* Li4Ba6Mg2NF17 in Cmmm, No. 65: DFT-r2SCAN shear modulus μ 45 GPa, Young's modulus 114 GPa